Simulation summary

interfacial diffusion of Cl along the Ti-terminated Ir(111)–TiN(111) coincidence boundary (16:13 coincidence cell, rotation angle 13.9°, TiN strained by 0.8% and 0.8%) was studied in RPBE (remark: the same calculation in r2SCAN missed its lab check; an idealized interface), where its E(substitutional Cl) − E(most stable Cl state there) equals 0.67 eV, its energy of the Cl_Ir–V_Ir pair relative to the most stable Cl state there equals 0.00 eV and its energy penalty for Cl as an interstitial or interstitialcy relative to its most stable state there equals 2.31 eV.

The B–B complex (B<sub>Mg</sub>–B<sub>Mg</sub>) in periclase (MgO) (charge +2, Ci symmetry, local vibrational mode: the 6th highest of 8, mostly of atoms other than the defect's B and B) was studied in r2SCAN (remark: its lab check passed, but had no case like this), where its ω<sub>harm</sub> equals 860 cm⁻¹ and its harmonic LVM frequency with the defect's B pair as ¹⁰B–¹⁰B instead of ¹¹B–¹¹B equals 863 cm⁻¹.

the formation of IrH<sub>2</sub>(CH<sub>3</sub>)(PF<sub>3</sub>)<sub>3</sub> from IrH(PF<sub>3</sub>)<sub>3</sub> and CH<sub>4</sub> by gas-phase oxidative addition was studied in transition-state theory with Eckart tunneling on PBE0-D3(BJ)//ωB97X-D3(BJ) (remark: the same calculation in ωB97M-V missed its lab check on rates; may be far slower at low pressure), where its log10 of the high-pressure-limit rate constant (cm³ molecule⁻¹ s⁻¹) at 100 °C equals -20.0, its log10 of the high-pressure-limit rate constant (cm³ molecule⁻¹ s⁻¹) at 200 °C equals -18.6, its log10 of the high-pressure-limit rate constant (cm³ molecule⁻¹ s⁻¹) at 300 °C equals -17.7 and its log10 of the high-pressure-limit rate constant (cm³ molecule⁻¹ s⁻¹) at 400 °C equals -17.0.

Within r2SCAN, MoSi<sub>2</sub> (I4/mmm) is found to have a formation energy from the elements of -0.46 eV per atom. As measured, MoSi2 (I4/mmm) has a formation enthalpy of -0.4557 eV/atom (tetragonal).

The Mg–Si complex (Mg<sub>Si</sub>–Si<sub>C</sub>) in 4H-SiC (P6<sub>3</sub>mc) (4H polytype, charge +3, spin 1/2, on the quasi-cubic site of C and the quasi-cubic site of Si, about Cs symmetry, nucleus: Si with 3 C at 1.83 to 1.91 Å and 1 Mg at 2.37 Å, with the most spin, mean of 2 alike) was studied in HSE06 (remark: the isotropic part lacks core polarization), where its isotropic hyperfine interaction with the ²⁹Si nucleus equals -135 MHz and its axial component b of the ²⁹Si hyperfine tensor (A∥ = a + 2b) equals -38.3 MHz.

Within optB88-vdW//rev-vdW-DF2, conversion of the ring species cyclo[C(CH<sub>2</sub>CH<sub>3</sub>)(SiI)CHCHCHCH]* to cyclo[C(CH<sub>2</sub>CH<sub>3</sub>)(Si)CHCHCHCH]* with release of I* onto Co/Si-terminated CoSi<sub>2</sub>(110) (remark: the same calculation in rev-vdW-DF2 missed its lab check) is found to have a transition-state energy relative to the adsorbed reactant of 0.52 eV.

The Ca–Li complex (Ca<sub>Hf</sub>–Li<sub>i</sub>) in baddeleyite-type HfO<sub>2</sub> (charge -1, atom: O with 2 Hf at 1.99 to 2.07 Å, 1 Li at 2.04 Å and 1 Ca at 2.26 Å, 2.0 Å from the defect) was studied in r2SCAN, where its ground-state partial charge on oxygen from Bader analysis equals -1.32 e and its change in O Bader charge relative to the perfect crystal equals -0.03 e.

The reaction Si-C + CH3OH → Si-OCH3 + H-C of one molecule with one Si-C bond in amorphous SiBCN network in which 8% of the atoms are hydrogen (simulation cell Si<sub>28</sub>B<sub>24</sub>N<sub>54</sub>C<sub>8</sub>H<sub>10</sub>) (3-bond average, typical sites) was studied in rev-vdW-DF2 on r2SCAN+rVV10 geometries (remark: the same calculation in r2SCAN+rVV10 missed its lab check on reaction energies; the glass is a bond-switching model; this glass's gap and easiest reactions may be those of defects; many such bonds gave no path; at some sites the attacked bond doesn't fully break), where its reaction energy relative to the gas-phase molecule and the pristine glass (negative = exothermic) equals 2.79 eV.